Calculated properties

Formula & Symmetry & Functional & Volume [Å³/atom] \\
\hline
AgGa7 & Fm-3m & PET-OMat-S (machine-learned potential) & 18.8 \\